{"formula": "Sc2CoSi2", "sg": "C2/m", "case": "(010) surface, 3.9 Å film", "xc": "HSE06", "work function [eV]": 3.86}
{"formula": "BaPdCuSb2", "sg": "P4/nmm", "case": "(100) surface, 4.7 Å film", "xc": "HSE06", "work function [eV]": 3.54}
{"formula": "Pd2Al(100) surface", "sg": "I4/mmm", "case": "13.2 Å film", "xc": "PBEsol", "work function [eV]": 4.43}
{"formula": "WNi2", "case": "film, in (110) orientation,, about 11 Å thick ({111} on the underlying cubic axes), with Pd for the outermost Ni", "xc": "PBEsol", "work function [eV]": 5.32}
{"formula": "Zr4Co(110) surface", "sg": "Ibam", "case": "10.9 Å film", "xc": "HSE12s", "work function [eV]": 3.14}
{"formula": "BaIrRhP2(100) surface", "sg": "I-4m2", "case": "7.8 Å film", "xc": "BLYP", "remark": "doubtful: the cells may differ in a second way, such as a distortion that only some of them made, so their differences needn't come from the stated change", "work function [eV]": 3.51}
{"formula": "V5Se2S2(001) surface", "sg": "C2/m", "case": "19.3 Å film", "xc": "HSE06", "work function [eV]": 3.78}
{"formula": "MgGa2Al2(100) surface", "sg": "I4/mmm", "case": "10.3 Å film", "xc": "PBEsol", "work function [eV]": 4.29}
{"formula": "Zr3TiRh4(110) surface", "sg": "P4/mmm", "case": "8.8 Å film", "xc": "HSE06", "work function [eV]": 3.92}
{"formula": "Y3Te2Se(110) surface", "sg": "I4/mmm", "case": "11.8 Å film", "xc": "HISS", "work function [eV]": 2.97}
{"formula": "Ca2PdAu", "sg": "Fm-3m", "case": "(110) surface, 5.0 Å film", "xc": "PBEsol", "work function [eV]": 2.63}
{"formula": "Cs3K2AuAs2", "case": "(11-20) film, about 9 Å thick (on the ordered crystal's own axes), with In for the outermost Au", "xc": "PBEsol", "work function [eV]": 2.42}
{"formula": "YScCS(11-20) surface", "sg": "R3m", "case": "8.9 Å film", "xc": "PBEsol", "work function [eV]": 3.31}
{"formula": "Au2Ag3Zn6", "case": "film, in (001) orientation,, about 10 Å thick (on the ordered crystal's own axes)", "xc": "HISS", "remark": "doubtful", "work function [eV]": 4.55}
{"formula": "La9Ga4(101) surface", "sg": "I4/m", "case": "9.3 Å film", "xc": "PBEsol", "work function [eV]": 2.63}
{"formula": "Mg3IrCu(100) surface", "sg": "Cmcm", "case": "8.9 Å film", "xc": "MS-B86bl", "work function [eV]": 3.65}